Relaxed structures from a DFT study of these cases:
- Ti on Si's site with added H near the interface of nitrided SiO2 on the polar faces of 4H-SiC
- Ti on Si's site near the interface of nitrided SiO2 on the polar faces of 4H-SiC

They can include metastable forms and reference structures, such as a clean host or a free molecule. Learned potentials proposed many of the starting structures, and made any amorphous part.

A periodic cell (C83H4N13O62Si121Ti, net moment 1 μB), relaxed in r2SCAN:
284
Lattice="11.0972 0 0 -0.4268 11.089 0 -0.4669 -0.38 26.8402" pbc="T T T"
C 7.986 0.706 0.545
C 2.025 2.063 0.719
C 3.284 7.291 0.697
C 0.206 7.951 0.689
C 10.128 2.944 0.8
C 6.339 6.519 0.758
N 5.003 1.382 0.926
C 1.214 5.06 0.868
N 8.374 8.789 0.89
N 5.404 9.57 0.869
N 2.447 10.253 0.945
N 10.542 10.974 0.902
N 7.093 3.613 0.973
N 4.192 4.288 0.977
N 9.249 5.827 1.007
Si 9.728 1.14 1.313
Si 5.025 7.856 1.283
Si 1.991 8.554 1.336
Si 10.045 9.292 1.301
Si 7.103 10.011 1.256
Si 1.575 0.328 1.366
Si 6.679 1.907 1.352
Si 3.755 2.592 1.367
Si 0.762 3.335 1.432
Si 8.775 4.14 1.434
Si 5.84 4.781 1.44
Si 2.943 5.517 1.431
Si 8.048 7.079 1.407
Si 4.137 10.762 1.364
Si -0.16 6.252 1.468
C 9.682 1.139 3.218
C 6.708 1.861 3.243
C 4.992 7.775 3.199
C 1.99 8.5 3.234
C 10.125 9.243 3.216
C 7.128 10.033 3.185
C 1.576 0.384 3.255
C 3.709 2.595 3.264
C 0.743 3.337 3.3
C 8.83 4.092 3.301
C 5.854 4.832 3.307
C 2.88 5.566 3.298
C -0.121 6.289 3.318
C 7.979 7.059 3.281
C 4.14 10.738 3.251
Si 8.836 10.493 3.849
Si 6.276 0.145 3.876
Si 3.283 0.873 3.898
Si 0.299 1.608 3.895
Si 8.404 2.358 3.892
Si 5.422 3.093 3.902
Si 2.45 3.832 3.921
Si 10.544 4.565 3.928
Si 7.556 5.33 3.927
Si 4.579 6.065 3.91
Si 1.589 6.787 3.911
Si 9.69 7.539 3.908
Si 6.699 8.3 3.858
Si 3.71 9.009 3.862
Si 0.721 9.746 3.88
C 6.277 0.143 5.775
C 3.287 0.877 5.794
C 0.299 1.613 5.792
C 8.406 2.359 5.784
C 5.424 3.097 5.791
C 2.441 3.836 5.806
C 10.545 4.573 5.808
C 7.558 5.324 5.81
C 4.573 6.064 5.801
C 1.585 6.79 5.8
C 9.69 7.535 5.793
C 6.696 8.285 5.765
C 3.712 9.007 5.767
C 0.728 9.748 5.78
C 8.836 10.49 5.756
Si 1.583 0.382 6.427
Si 9.684 1.125 6.402
Si 6.7 1.865 6.412
Si 3.72 2.602 6.42
Si 0.728 3.342 6.419
Si 8.834 4.083 6.42
Si 5.849 4.825 6.421
Si 2.866 5.562 6.429
Si -0.126 6.303 6.422
Si 7.979 7.052 6.414
Si 4.995 7.788 6.411
Si 2.007 8.516 6.41
Si 10.115 9.261 6.402
Si 7.129 10.002 6.399
Si 4.145 10.734 6.404
C 1.587 0.386 8.332
C 9.679 1.131 8.282
C 6.694 1.871 8.301
C 3.723 2.607 8.301
C 0.724 3.351 8.298
C 8.835 4.087 8.305
C 5.849 4.824 8.31
C 2.864 5.557 8.32
C -0.127 6.307 8.31
C 7.98 7.048 8.306
C 4.994 7.781 8.301
C 2.007 8.51 8.294
C 10.115 9.259 8.281
C 7.129 9.997 8.291
C 4.15 10.733 8.293
Si -0.148 -0.108 8.927
Si 7.971 0.636 8.922
Si 4.987 1.369 8.938
Si 2.015 2.136 8.938
Si 10.116 2.851 8.919
Si 7.13 3.595 8.935
Si 1.15 5.075 8.943
Si 9.262 5.813 8.933
Si 6.272 6.551 8.937
Si 3.288 7.286 8.941
Si 0.296 8.039 8.932
Si 8.414 8.775 8.932
Si 5.424 9.5 8.939
Si 2.455 10.219 8.942
Si 4.15 4.325 8.952
C 10.842 -0.123 10.766
C 7.937 0.643 10.807
C 4.975 1.369 10.84
C 2.038 2.263 10.787
C 10.119 2.853 10.816
C 7.14 3.599 10.835
C 9.265 5.812 10.835
C 6.278 6.547 10.834
C 3.296 7.258 10.835
C 0.287 8.049 10.833
C 8.411 8.764 10.828
C 5.44 9.48 10.84
C 2.557 10.104 10.796
C 4.175 4.334 10.859
C 1.142 5.106 10.854
Ti 1.639 0.354 11.444
Si 9.658 1.109 11.4
Si 6.681 1.874 11.438
Si 0.732 3.365 11.41
Si 8.857 4.079 11.441
Si 7.981 7.053 11.433
Si 7.126 9.995 11.441
Si 3.708 2.616 11.472
Si 5.875 4.832 11.472
Si 2.878 5.56 11.451
Si -0.134 6.34 11.456
Si 4.992 7.756 11.477
Si 2.006 8.473 11.474
Si 10.108 9.298 11.461
Si 4.164 10.712 11.468
C 9.652 1.089 13.26
C 6.696 1.884 13.312
C 0.708 3.188 13.323
C 2.876 5.563 13.345
C 7.989 7.06 13.304
C 7.091 9.99 13.332
C 3.726 2.608 13.405
C 8.886 4.064 13.381
C 5.91 4.835 13.391
C -0.136 6.335 13.374
C 4.973 7.73 13.406
C 1.98 8.455 13.37
C 10.111 9.31 13.382
C 4.143 10.713 13.37
C 1.634 0.313 13.624
Si 2.437 3.86 13.847
Si 8.422 2.332 13.917
Si 10.615 4.595 13.86
Si 7.638 5.348 13.939
Si 3.685 8.981 13.934
Si 8.771 10.506 13.927
Si 6.259 0.154 13.954
Si 0.246 1.45 13.957
Si 5.464 3.129 14.007
Si 4.58 5.988 14.037
Si 9.656 7.613 13.952
Si 6.688 8.264 13.969
Si 3.317 0.866 14.056
Si 1.577 6.726 14.072
Si 0.734 9.699 14.094
C 0.915 3.926 14.875
H 0.033 1.517 15.421
H 6.7 8.257 15.451
O 8.433 2.172 15.556
O 7.928 5.46 15.554
O 3.493 8.914 15.561
O 8.56 10.706 15.568
N 6.333 0.411 15.699
O 3.688 0.992 15.673
H 0.705 3.205 15.656
O 4.537 5.668 15.675
N 9.505 7.764 15.671
N 5.429 3.115 15.765
N 0.748 9.368 15.845
N 1.633 6.756 15.854
Si 7.958 0.737 16.193
Si 5.11 1.476 16.316
Si 2.145 8.394 16.302
Si 8.976 6.321 16.443
Si 5.018 4.503 16.731
O 10.338 5.419 16.701
Si -0.612 8.749 16.715
Si 0.607 6.221 17.175
O 6.11 5.198 17.716
O 0.019 7.64 17.735
O 7.957 0.862 17.772
O 3.917 3.924 17.817
O 8.222 6.782 17.766
O 2.615 8.339 17.828
O 9.774 9.671 17.84
O 4.97 1.539 17.934
Si 6.868 6.365 18.534
O 1.152 5.621 18.606
Si 4.009 2.587 18.75
O 5.95 7.69 18.692
O 0.267 0.654 18.836
O 2.535 1.955 18.926
Si 10.01 10.462 19.226
Si 7.628 0.382 19.273
Si 2.467 8.825 19.347
O 2.048 10.386 19.304
O 6.02 10.352 19.313
Si 1.729 0.718 19.54
Si 5.53 8.852 19.743
O 8.996 -0.267 19.796
O 7.425 5.818 19.942
Si 0.678 6.356 20.021
O 3.94 8.791 20.003
O 7.415 1.731 20.132
O 10.136 6.207 20.112
O 1.43 7.814 20.09
O 4.601 2.821 20.226
O -0.373 9.803 20.565
Si 8.798 5.518 20.751
O 8.919 3.89 20.855
O 1.462 0.838 21.149
O 6.231 8.463 21.139
Si 7.912 2.708 21.337
O 1.184 5.639 21.391
Si 5.118 2.619 21.742
Si 0.222 10.675 21.824
O 6.54 3.386 21.894
O 5.43 1.075 22.148
O 8.57 6.13 22.221
O 7.608 10.425 22.168
O 8.641 1.842 22.499
Si 6.611 9.21 22.504
O 10.538 0.077 22.755
O 3.982 3.121 22.76
O 1.26 9.903 22.803
Si 8.979 0.337 23.001
Si 1.289 5.779 22.995
O 5.313 9.812 23.248
O 2.343 6.92 23.44
O 7.334 8.158 23.449
Si 5.28 0.24 23.53
Si 7.726 6.605 23.493
O 1.827 4.372 23.553
O 6.393 5.701 23.666
O -0.102 6.13 23.731
O 3.72 0.225 23.871
Si 3.181 3.663 24.044
Si 2.036 10.358 24.161
O 8.636 0.02 24.57
O 4.586 7.318 24.689
O 6.146 0.87 24.768
O 4.196 4.682 24.786
Si 5.294 5.863 24.83
O 8.633 6.532 24.809
Si 2.988 7.522 24.788
O 2.571 9.057 24.931
O 1.505 0.132 25.126
O 2.647 2.533 25.072
Si 10.125 6.053 25.095
O -0.055 2.159 25.209
O 8.269 2.373 25.348
Si 7.605 0.869 25.51
O 9.984 4.471 25.461
Si 1.421 1.653 25.684
Si 9.734 2.914 25.823
O 2.524 6.701 26.119
O -0.291 7.149 26.118
O 6.129 5.868 26.207
H 0.792 4.684 26.618

A periodic cell (C83H4N13O62Si121Ti, net moment 1 μB), relaxed in r2SCAN:
284
Lattice="11.0972 0 0 -0.4268 11.089 0 -0.4669 -0.38 26.8402" pbc="T T T"
C 7.985 0.699 0.542
C 2.025 2.055 0.713
C 3.284 7.283 0.691
C 0.206 7.943 0.683
C 10.128 2.936 0.796
C 6.339 6.51 0.752
N 5.003 1.372 0.921
C 1.215 5.053 0.862
N 8.374 8.78 0.885
N 5.404 9.561 0.864
N 2.448 10.244 0.94
N 10.542 10.966 0.896
N 7.093 3.603 0.97
N 4.192 4.279 0.971
N 9.249 5.818 1.003
Si 9.728 1.131 1.306
Si 6.679 1.898 1.348
Si 5.026 7.847 1.277
Si 1.992 8.545 1.33
Si 10.045 9.283 1.294
Si 7.103 10.002 1.25
Si 1.575 0.319 1.358
Si 3.756 2.583 1.361
Si 0.763 3.327 1.425
Si 8.775 4.131 1.429
Si 5.841 4.772 1.434
Si 2.943 5.509 1.425
Si 8.048 7.07 1.401
Si 4.138 10.753 1.359
Si -0.159 6.244 1.463
C 1.577 0.373 3.247
C 9.683 1.129 3.211
C 6.709 1.851 3.239
C 4.993 7.765 3.195
C 1.991 8.49 3.228
C 10.125 9.232 3.209
C 7.128 10.023 3.181
C 4.141 10.727 3.246
C 3.711 2.585 3.257
C 0.744 3.328 3.292
C 8.83 4.082 3.296
C 5.855 4.823 3.301
C 2.881 5.557 3.293
C -0.12 6.28 3.314
C 7.98 7.05 3.276
Si 8.837 10.482 3.842
Si 6.277 0.134 3.872
Si 3.286 0.863 3.888
Si 0.299 1.599 3.884
Si 8.405 2.348 3.886
Si 5.425 3.084 3.896
Si 2.452 3.823 3.913
Si 10.545 4.555 3.921
Si 7.556 5.321 3.921
Si 4.581 6.055 3.905
Si 1.59 6.778 3.906
Si 9.69 7.529 3.902
Si 6.699 8.29 3.855
Si 3.711 8.999 3.858
Si 0.722 9.734 3.87
C 8.837 10.475 5.75
C 6.278 0.132 5.774
C 3.29 0.867 5.784
C 0.299 1.601 5.777
C 8.409 2.346 5.779
C 5.43 3.087 5.785
C 2.445 3.826 5.797
C 10.547 4.562 5.801
C 7.558 5.315 5.803
C 4.577 6.053 5.796
C 1.587 6.78 5.796
C 9.69 7.524 5.79
C 6.696 8.273 5.764
C 3.713 8.996 5.766
C 0.728 9.732 5.769
Si 1.583 0.367 6.399
Si 9.687 1.109 6.389
Si 6.704 1.855 6.41
Si 3.727 2.593 6.408
Si 0.732 3.33 6.408
Si 8.834 4.075 6.41
Si 5.852 4.815 6.42
Si 2.871 5.552 6.422
Si -0.125 6.292 6.416
Si 7.98 7.041 6.413
Si 4.995 7.776 6.411
Si 2.008 8.504 6.409
Si 10.117 9.247 6.398
Si 7.129 9.99 6.396
Si 4.145 10.723 6.401
C 1.586 0.367 8.293
C 9.683 1.109 8.27
C 6.702 1.86 8.301
C 3.733 2.598 8.287
C 0.729 3.333 8.287
C 8.833 4.079 8.288
C 5.851 4.813 8.311
C 2.87 5.548 8.31
C -0.127 6.293 8.3
C 7.983 7.035 8.307
C 4.994 7.769 8.303
C 2.007 8.5 8.3
C 10.118 9.245 8.285
C 7.128 9.984 8.29
C 4.148 10.723 8.296
Si -0.136 -0.12 8.906
Si 7.976 0.621 8.919
Si 4.994 1.363 8.936
Si 2.03 2.103 8.893
Si 10.104 2.836 8.89
Si 7.137 3.587 8.941
Si 1.157 5.067 8.928
Si 9.268 5.797 8.937
Si 6.274 6.539 8.941
Si 3.289 7.272 8.946
Si 0.296 8.015 8.938
Si 8.413 8.762 8.931
Si 5.422 9.488 8.938
Si 2.446 10.217 8.93
Si 4.15 4.317 8.951
C 2.061 2.176 10.74
C 10.886 -0.136 10.772
C 7.954 0.624 10.807
C 4.988 1.366 10.838
C 10.098 2.831 10.757
C 7.151 3.593 10.843
C 1.153 5.075 10.818
C 9.273 5.796 10.84
C 6.279 6.538 10.838
C 3.287 7.254 10.846
C 0.287 8.014 10.843
C 8.41 8.759 10.828
C 5.425 9.473 10.84
C 2.501 10.15 10.81
C 4.167 4.327 10.86
Si 0.72 3.314 11.312
Si 9.665 1.118 11.402
Si 6.696 1.87 11.444
Si 7.988 7.037 11.441
Si 7.12 9.986 11.446
Ti 1.59 0.38 11.497
Si 3.72 2.613 11.484
Si 8.877 4.067 11.469
Si 5.878 4.82 11.484
Si 2.863 5.54 11.481
Si -0.124 6.287 11.491
Si 4.989 7.744 11.487
Si 1.996 8.471 11.481
Si 10.111 9.259 11.465
Si 4.159 10.718 11.465
C 0.727 3.225 13.106
C 9.676 1.106 13.267
C 6.698 1.881 13.314
C 8.002 7.052 13.307
C 7.1 9.989 13.334
C 3.704 2.618 13.409
C 8.931 4.059 13.412
C 5.918 4.829 13.397
C 2.857 5.531 13.38
C -0.119 6.286 13.419
C 4.974 7.721 13.411
C 1.983 8.47 13.368
C 10.121 9.301 13.377
C 4.143 10.714 13.36
C 1.623 0.347 13.585
Si 0.276 1.598 13.924
Si 8.426 2.344 13.924
Si 2.292 3.818 13.937
Si 7.665 5.332 13.948
Si 3.691 8.981 13.933
Si 8.787 10.515 13.927
Si 6.264 0.154 13.951
Si 3.337 0.882 14.048
Si 5.448 3.125 14.005
Si -0.334 4.478 13.98
Si 4.566 5.967 14.044
Si 9.679 7.587 13.96
Si 6.697 8.254 13.971
Si 1.584 6.732 14.081
Si 0.735 9.707 14.089
C 1.04 4.121 15.342
H 0.142 1.749 15.392
H 6.706 8.255 15.453
O 8.424 2.167 15.562
O 7.914 5.488 15.566
O 3.493 8.944 15.557
O 8.565 10.714 15.566
N 6.323 0.404 15.697
O 3.671 0.974 15.667
O 4.54 5.668 15.684
N 9.504 7.797 15.672
N 5.414 3.106 15.767
N 0.747 9.42 15.836
N 1.627 6.814 15.86
Si 7.95 0.734 16.193
Si 5.094 1.468 16.314
Si 2.144 8.439 16.311
H 0.978 3.785 16.374
Si 8.938 6.374 16.458
Si 5.014 4.499 16.734
Si -0.611 8.784 16.71
O 10.282 5.486 16.774
Si 0.595 6.249 17.17
O 6.108 5.192 17.721
O 0.044 7.692 17.73
O 7.94 0.848 17.773
O 3.917 3.925 17.826
O 8.152 6.873 17.75
O 2.626 8.402 17.833
O 9.775 9.706 17.834
O 4.94 1.524 17.931
Si 6.834 6.382 18.536
O 1.152 5.651 18.6
O 5.878 7.676 18.721
Si 3.999 2.587 18.753
O 0.24 0.689 18.859
O 2.514 1.982 18.942
Si 9.998 10.48 19.231
Si 7.613 0.376 19.276
O 6.003 10.35 19.322
O 2.022 10.418 19.316
Si 2.449 8.859 19.358
Si 1.706 0.748 19.557
O 8.978 -0.277 19.801
Si 5.497 8.858 19.763
O 7.427 5.83 19.927
Si 0.673 6.375 20.014
O 3.91 8.828 20.04
O 7.409 1.731 20.129
O 10.131 6.221 20.105
O 1.417 7.837 20.09
O 4.606 2.806 20.225
O -0.382 9.818 20.567
Si 8.795 5.525 20.74
O 8.913 3.896 20.844
O 1.444 0.859 21.168
O 6.21 8.465 21.152
Si 7.911 2.711 21.33
O 1.181 5.652 21.381
Si 5.12 2.612 21.741
Si 0.214 10.682 21.829
O 6.539 3.384 21.894
O 5.435 1.069 22.153
O 8.566 6.13 22.213
O 7.596 10.428 22.169
O 8.645 1.844 22.491
Si 6.605 9.21 22.513
O 10.53 0.068 22.769
O 3.983 3.113 22.758
O 1.257 9.905 22.798
Si 8.972 0.339 22.999
Si 1.288 5.78 22.985
O 5.314 9.812 23.271
O 2.344 6.918 23.436
O 7.339 8.159 23.45
Si 5.277 0.241 23.537
O 1.827 4.371 23.537
Si 7.725 6.604 23.486
O 6.39 5.702 23.66
O -0.102 6.126 23.724
O 3.715 0.226 23.871
Si 3.178 3.661 24.036
Si 2.033 10.355 24.156
O 8.625 0.022 24.568
O 4.585 7.316 24.692
O 6.136 0.878 24.776
O 4.191 4.681 24.779
Si 5.292 5.859 24.825
O 8.631 6.523 24.803
Si 2.987 7.519 24.784
O 2.568 9.054 24.927
O 1.502 0.127 25.124
O 2.641 2.535 25.067
Si 10.124 6.048 25.087
O -0.059 2.153 25.204
O 8.265 2.374 25.347
Si 7.599 0.87 25.509
O 9.987 4.466 25.457
Si 1.419 1.649 25.677
Si 9.732 2.91 25.818
O 2.521 6.697 26.114
O -0.292 7.143 26.113
O 6.129 5.858 26.202
H 0.791 4.678 26.612

A periodic cell (C83H4N13O62Si121Ti, charge +1), relaxed in HSE06:
284
Lattice="11.0972 0 0 -0.4268 11.089 0 -0.4669 -0.38 26.8402" pbc="T T T"
C 7.991 0.703 0.561
C 2.031 2.062 0.734
C 3.287 7.292 0.706
C 0.204 7.945 0.696
C 10.131 2.941 0.823
C 6.338 6.518 0.766
C 1.215 5.059 0.89
N 8.375 8.787 0.915
N 5.406 9.568 0.896
N 10.545 10.971 0.926
N 5.008 1.379 0.953
N 7.097 3.61 1
N 4.195 4.285 1.003
N 9.248 5.824 1.035
N 2.45 10.25 0.969
Si 9.731 1.136 1.327
Si 5.027 7.855 1.301
Si 1.991 8.55 1.347
Si 10.047 9.288 1.315
Si 7.105 10.009 1.272
Si 1.578 0.326 1.378
Si 6.684 1.904 1.368
Si 3.76 2.59 1.385
Si 0.767 3.332 1.446
Si 2.947 5.517 1.444
Si 8.047 7.077 1.421
Si 4.139 10.76 1.383
Si 8.777 4.137 1.453
Si 5.844 4.78 1.457
Si -0.16 6.249 1.484
C 9.684 1.137 3.234
C 4.993 7.773 3.216
C 1.99 8.498 3.247
C 10.126 9.24 3.231
C 7.13 10.031 3.201
C 1.578 0.382 3.269
C 6.711 1.859 3.261
C 3.711 2.593 3.281
C 0.746 3.335 3.316
C 8.832 4.089 3.321
C 5.856 4.83 3.325
C 2.882 5.565 3.314
C -0.12 6.287 3.337
C 7.979 7.056 3.297
C 4.141 10.736 3.269
Si 6.277 0.142 3.885
Si 3.285 0.872 3.905
Si 0.3 1.607 3.901
Si 8.407 2.355 3.902
Si 5.425 3.09 3.91
Si 2.453 3.831 3.929
Si 10.547 4.562 3.937
Si 7.558 5.328 3.936
Si 4.581 6.064 3.92
Si 1.59 6.786 3.919
Si 9.691 7.537 3.916
Si 6.699 8.299 3.866
Si 3.71 9.007 3.87
Si 0.723 9.744 3.884
Si 8.838 10.491 3.856
C 6.278 0.141 5.786
C 3.288 0.876 5.802
C 0.299 1.611 5.799
C 8.409 2.355 5.797
C 5.426 3.094 5.802
C 2.443 3.835 5.817
C 10.548 4.569 5.821
C 7.56 5.321 5.821
C 4.575 6.062 5.811
C 1.587 6.789 5.811
C 9.691 7.533 5.805
C 6.697 8.283 5.774
C 3.713 9.005 5.776
C 0.728 9.745 5.787
C 8.837 10.487 5.766
Si 1.583 0.38 6.414
Si 9.687 1.121 6.402
Si 6.702 1.863 6.413
Si 3.722 2.6 6.421
Si 0.732 3.339 6.42
Si 8.837 4.08 6.421
Si 5.851 4.824 6.422
Si 2.868 5.561 6.429
Si -0.124 6.3 6.422
Si 7.979 7.05 6.415
Si 4.996 7.786 6.411
Si 2.009 8.515 6.409
Si 10.116 9.258 6.4
Si 7.129 9.999 6.399
Si 4.145 10.731 6.403
C 1.586 0.384 8.321
C 9.684 1.126 8.291
C 6.698 1.869 8.305
C 3.723 2.605 8.31
C 0.73 3.344 8.31
C 8.837 4.083 8.309
C 5.85 4.822 8.313
C 2.865 5.557 8.323
C -0.125 6.302 8.314
C 7.98 7.046 8.31
C 4.995 7.78 8.303
C 2.007 8.512 8.3
C 10.116 9.257 8.288
C 7.128 9.995 8.293
C 4.147 10.732 8.299
Si -0.139 -0.112 8.908
Si 7.972 0.632 8.915
Si 4.992 1.369 8.931
Si 2.017 2.123 8.925
Si 10.117 2.85 8.915
Si 7.132 3.594 8.932
Si 4.151 4.328 8.946
Si 1.154 5.072 8.938
Si 9.263 5.81 8.93
Si 6.272 6.549 8.932
Si 3.29 7.287 8.933
Si 0.295 8.032 8.926
Si 8.411 8.773 8.925
Si 5.422 9.497 8.931
Si 2.448 10.225 8.925
C 10.883 -0.127 10.776
C 7.949 0.636 10.801
C 4.985 1.369 10.833
C 2.037 2.206 10.807
C 10.122 2.851 10.812
C 7.142 3.599 10.832
C 9.266 5.81 10.832
C 6.275 6.547 10.83
C 3.291 7.273 10.828
C 0.286 8.039 10.827
C 8.405 8.769 10.822
C 5.425 9.482 10.833
C 2.505 10.156 10.807
C 4.168 4.337 10.854
C 1.15 5.091 10.851
Si 9.656 1.119 11.393
Si 6.692 1.876 11.429
Si 0.725 3.36 11.412
Si 8.856 4.08 11.437
Si 2.877 5.569 11.445
Si 7.979 7.051 11.425
Si 7.116 9.995 11.433
Ti 1.59 0.366 11.469
Si 3.732 2.62 11.461
Si 5.876 4.832 11.468
Si -0.134 6.327 11.451
Si 4.99 7.756 11.472
Si 1.996 8.475 11.465
Si 10.1 9.269 11.453
Si 4.161 10.721 11.455
C 9.65 1.09 13.249
C 6.695 1.885 13.3
C 0.705 3.191 13.314
C 2.875 5.567 13.335
C 7.988 7.062 13.29
C 7.084 9.991 13.319
C 4.139 10.714 13.349
C 3.728 2.609 13.386
C 8.887 4.064 13.373
C 5.911 4.835 13.383
C -0.136 6.337 13.364
C 4.971 7.729 13.397
C 1.979 8.453 13.351
C 10.108 9.311 13.367
C 1.63 0.315 13.546
Si 2.441 3.866 13.832
Si 6.257 0.159 13.941
Si 0.234 1.465 13.937
Si 8.416 2.334 13.909
Si 10.608 4.604 13.857
Si 7.64 5.352 13.929
Si 9.652 7.612 13.944
Si 3.683 8.978 13.919
Si 8.759 10.506 13.918
Si 3.337 0.87 14.032
Si 5.466 3.131 14.002
Si 4.581 5.986 14.033
Si 6.686 8.264 13.958
Si 1.575 6.725 14.068
Si 0.732 9.677 14.071
C 0.911 3.912 14.842
H 0.078 1.478 15.408
H 6.7 8.261 15.437
O 8.429 2.167 15.541
O 7.943 5.469 15.534
O 3.481 8.923 15.537
O 8.54 10.712 15.549
O 3.663 0.99 15.642
H 0.71 3.202 15.635
N 6.314 0.419 15.677
O 4.525 5.653 15.661
N 9.5 7.779 15.654
N 5.409 3.113 15.752
N 1.631 6.768 15.839
N 0.743 9.382 15.806
Si 7.939 0.74 16.182
Si 5.086 1.477 16.301
Si 2.136 8.405 16.285
Si 8.979 6.334 16.433
Si 5.016 4.503 16.732
O 10.345 5.436 16.668
Si -0.614 8.765 16.695
Si 0.605 6.235 17.167
O 6.115 5.209 17.691
O 8.217 6.79 17.746
O 0.02 7.657 17.702
O 7.929 0.862 17.755
O 3.928 3.923 17.822
O 2.594 8.378 17.806
O 9.805 9.699 17.817
O 4.935 1.53 17.909
Si 6.872 6.366 18.529
O 1.142 5.636 18.593
O 5.954 7.686 18.695
O 0.26 0.674 18.835
Si 4 2.581 18.752
O 2.522 1.965 18.916
Si 10.015 10.475 19.22
Si 7.62 0.371 19.259
Si 2.455 8.841 19.336
O 6.011 10.347 19.29
O 2.038 10.4 19.307
Si 1.719 0.731 19.544
Si 5.522 8.853 19.736
O 8.558 10.796 19.757
O 7.44 5.81 19.922
Si 0.674 6.361 20.02
O 3.931 8.788 19.972
O 7.421 1.715 20.121
O 10.137 6.196 20.108
O 1.417 7.823 20.061
O 4.598 2.786 20.224
O -0.373 9.832 20.563
Si 8.802 5.501 20.745
O 8.918 3.875 20.833
O 1.456 0.859 21.147
O 6.207 8.483 21.138
Si 7.91 2.698 21.324
O 1.185 5.665 21.393
Si 5.12 2.61 21.744
Si 0.221 10.698 21.827
O 6.538 3.382 21.866
O 5.44 1.076 22.171
O 8.567 6.096 22.217
O 7.632 10.414 22.16
O 8.629 1.839 22.493
Si 6.624 9.211 22.501
O 10.538 0.098 22.757
O 3.992 3.121 22.76
O 1.259 9.932 22.805
Si 8.978 0.34 23.001
Si 1.293 5.778 23
O 5.348 9.822 23.27
O 7.352 8.143 23.418
O 1.84 4.366 23.527
Si 7.735 6.592 23.488
O 2.34 6.915 23.459
Si 5.294 0.24 23.55
O 6.4 5.7 23.688
O -0.091 6.112 23.753
O 3.735 0.211 23.886
Si 3.187 3.665 24.039
Si 2.038 10.364 24.166
O 8.629 0.025 24.567
O 4.582 7.318 24.693
O 6.149 0.874 24.793
O 4.195 4.686 24.783
Si 5.292 5.866 24.839
O 8.644 6.533 24.802
Si 2.987 7.524 24.798
O 2.553 9.054 24.931
O 1.518 0.144 25.138
O 2.648 2.547 25.077
Si 10.128 6.05 25.108
O -0.046 2.171 25.236
O 8.281 2.368 25.372
Si 7.611 0.869 25.52
O 9.982 4.475 25.496
Si 1.432 1.662 25.693
Si 9.741 2.916 25.844
O 2.54 6.718 26.144
O -0.3 7.141 26.145
O 6.105 5.873 26.229
H 0.787 4.683 26.64
